Simulation summary

When CsAuI2Cl [I4/mmm] is calculated with r2SCAN meta-GGA (remark: doubtful: it includes the strain energy of another functional's geometry), the enthalpy of mixing ΔH$_{mix}$ from the I4/mmm end members CsAuCl$_{3}$ and CsAuI$_{3}$ is 0.975 meV/atom.